First-principles data

crystal & symmetry & system & functional & remark & combined contribution of all hafnium atoms to the net spin magnetisation [electrons] & combined contribution of all oxygen atoms to the net spin magnetisation [electrons] \\
\hline
polar orthorhombic HfO2 & Pca2_1 & O_i, charge +1, spin 1/2, about C1 symmetry & r2SCAN on HSE06 geometries & this charge is never the stable one; the electron may be partly the host's own & -0.01 & 1.01 \\